Simulation summary

RPBE gives a single platinum adatom at a close-packed step of W(110) (remark: the same calculation in r2SCAN+rVV10 missed its lab check on metal adatoms) an atomic adsorption energy at the ascending step edge, relative to the free atom (negative if bound) of -6.031 eV.